When Ga3AlAs4 [Cm] is calculated with PBEsol, the mean distance from the As site to its 4 nearest neighbours is 2.452 Å.